First-principles data

tetragonal In₄Sr₅Zn (P4/mmm, #123) / DFT-r2SCAN / Re(ε) at 633 nm -7.3 / imaginary part of the dielectric function at 633 nm 12
monoclinic AuPd₂Y₃ (P2₁/m, #11) / DFT-r2SCAN / Re(ε) at 633 nm -4.5 / imaginary part of the dielectric function at 633 nm 13
orthorhombic AsBiNi (Pmn2₁, #31) / DFT-r2SCAN / Re(ε) at 633 nm -6.2 / imaginary part of the dielectric function at 633 nm 31
monoclinic As₂La₄PS (P2/m, #10) / r2SCAN+rVV10 / Re(ε) at 633 nm 9.2 / imaginary part of the dielectric function at 633 nm 5.9
monoclinic Ca₂HfP₄Sc (P2/m, #10) / DFT-r2SCAN / Re(ε) at 633 nm 4.0 / imaginary part of the dielectric function at 633 nm 10
orthorhombic PbSe₃ (Pnma, #62) / r2SCAN+rVV10 / Re(ε) at 633 nm 12 / imaginary part of the dielectric function at 633 nm 10
tetragonal AgGa₇La₂ (P4mm, #99) / DFT-r2SCAN / Re(ε) at 633 nm -5.0 / imaginary part of the dielectric function at 633 nm 27
LaAg3In2 (Cmmm) / DFT-r2SCAN / Re(ε) at 633 nm -8.0 / imaginary part of the dielectric function at 633 nm 17
tetragonal GaZn₇ (I4/mmm, #139) / DFT-r2SCAN / Re(ε) at 633 nm -35 / imaginary part of the dielectric function at 633 nm 6.3
orthorhombic AuGa₂Pd₆ (Fmmm, #69) / DFT-r2SCAN / Re(ε) at 633 nm -8.0 / imaginary part of the dielectric function at 633 nm 15
tetragonal Ni₅TaZn₄ (P4/mmm, #123) / DFT-r2SCAN / Re(ε) at 633 nm -8.5 / imaginary part of the dielectric function at 633 nm 17
Sc3OsC4 (Immm) / DFT-r2SCAN / Re(ε) at 633 nm 6.4 / imaginary part of the dielectric function at 633 nm 20